DFT results

With r2SCAN+SOC, we obtain for tetragonal Au3PtGa4 (space group P4/mmm, no. 123) an atomic volume of 17 Å3/atom.
Calculations on rhombohedral Rb2SnTeO6 (space group R3, no. 146) with r2SCAN+D3(BJ) (remark: doubtful) yield a hole effective mass m_h* harmonically averaged over directions of 6.320 mₑ.
Calculations on cubic Ti2MoZn (space group Fm-3m, no. 225) with PET-OMat-S (machine-learned potential) (remark: without LO-TO splitting) yield a highest optical phonon frequency at Γ of 235 cm-1.
With GGA-PBEsol, we obtain for rhombohedral Rb3WO3F3 (space group R3, no. 146) (sheared by +4.5% between the [1-100] and [11-20] axes) a lowest ω_opt(Γ) (< 0 if imaginary) of 41.47 cm-1, a ⟨ε_∞⟩ of 2.539 and a directionally averaged long-wavelength refractive index of 1.593.
With rev-vdW-DF2, we obtain for tetragonal CaTiPt2Sn (space group I-4m2, no. 119) a formation enthalpy of -0.7 eV atom⁻¹.
With SevenNet-l3i5 (machine-learned potential), we obtain for hexagonal Ta2IrAl3 (space group P6_3/mmc, no. 194) a Hill shear modulus of 58.06 GPa, a polycrystalline Young's modulus (Hill) of 157.6 GPa, an elastic constant C11 of 259.0 GPa, an elastic constant C12 of 141.2 GPa, an elastic constant C13 of 143.8 GPa and an elastic constant C33 of 283.6 GPa.
Calculations on cubic GeO2 (space group Pa-3, no. 205) with MACE-MPA-0 (machine-learned potential) yield a lowest ω_opt(Γ) (< 0 if imaginary) of 165.2 cm-1.
Calculations on LaZnGe (space group P-6m2) with DFT-LDA yield an atomic volume of 22 Å3/atom.
Calculations on orthorhombic HfGeO4 (space group Cmmm, no. 65) (under an applied pressure of 10 GPa) with HSE yield a calculated bandgap energy of 3.6 eV.
With GGA-PBEsol, we obtain for tetragonal Zr4CoPd (space group P4/mmm, no. 123) (fixed Ti4CoPd cell) a lowest ω_opt(Γ) (< 0 if imaginary) of 98.72 cm-1.
Calculations on C54 RuAl2 (under an applied pressure of 3 GPa) with PET-MAD-S 1.6 (machine-learned potential) yield a lowest ω_opt(Γ) (< 0 if imaginary) of 131.7 cm-1.
With PET-MAD-S 1.6 (machine-learned potential), we obtain for tetragonal ScHfTi2P2 (space group I4mm, no. 107) an elastic constant C44 of 87.51 GPa, a polycrystalline Poisson's ratio ν (Hill average) of 0.252, a polycrystalline longitudinal sound velocity of 5.981 km s⁻¹, an aggregate shear-wave velocity V_S of 3.443 km s⁻¹ and an elastic-constant Debye temperature T_D of 450.6 K.
With optB88-vdW, we obtain for In2SSe2 (space group Cm) (remark: doubtful: it includes the strain energy of another functional's geometry) a formation enthalpy of -0.5 eV atom⁻¹.
With r2SCAN+D4, we obtain for tetragonal AgCd2AlS4 (space group I-42m, no. 121) (remark: doubtful) a hole effective mass m_h* harmonically averaged over directions of 1.315 mₑ.
With GGA-PBEsol, we obtain for orthorhombic Nb2TaMo3 (space group Cmm2, no. 35) a bulk resistivity at room temperature of 9 μΩ-cm.
Calculations on tetragonal TaAu2Cu (space group P4mm, no. 99) with HSE yield a calculated bandgap energy of 0.0 eV.
Calculations on monoclinic HfNiTi2Si4 (space group Pm, no. 6) with HSE yield an electronic DOS in a window of about ±0.2 eV centered on the Fermi energy of 0.400 states/eV per atom.
Calculations on tetragonal BaRuIrAs2 (space group I-4m2, no. 119) with r²SCAN yield an electronic DOS in a window of about ±0.2 eV centered on the Fermi energy of 0.413 states/eV per atom, a direction-averaged Drude plasma frequency of 3.339 eV, a Drude ħω_p (ab-plane component) of 3.738 eV, an intraband plasma frequency ω_p (E ∥ c) of 2.346 eV, a direction-averaged ρλ of 21.35 10⁻¹⁶ Ω m² and a ρλ figure of merit for basal-plane transport of 17.79 10⁻¹⁶ Ω m².
With rev-vdW-DF2, we obtain for orthorhombic PdNiAuIn (space group Pmmm, no. 47) (biaxially strained by -3% in the (001) plane) (remark: doubtful) an average Fermi velocity of 4.315 10⁵ m/s.
With BEEF-vdW, we obtain for HfSe2IBr (space group C2) an electron band mass of 0.95 mₑ.
Calculations on Ga3AlN4 (space group R-3m) with PET-MAD-S 1.6 (machine-learned potential) yield an orientation-averaged phonon thermal conductivity at room temperature of 9.666 W/m-K, a κ_L perpendicular to c at room temperature of 10.40 W/m-K, a lattice thermal conductivity κ_L along c at room temperature of 8.196 W/m-K and a Tr(κ_L)/3 at room temperature with zero isotopic mass variance of 9.709 W/m-K.
Calculations on trigonal Ni9Ga2Ge (space group P-3m1, no. 164) with HSE yield a calculated bandgap energy of 0.0 eV.
With GGA-PBEsol, we obtain for rhombohedral K5AuP2 (space group R-3m, no. 166) an electron band mass of 0.26 mₑ.
Calculations on monoclinic HfSnSe2Te2 (space group C2/m, no. 12) with r2SCAN+D3(BJ) (remark: doubtful: it relaxed to a cell whose proportions differ from the given one's by over 8%) yield an elastic-constant Debye temperature T_D of 149.0 K.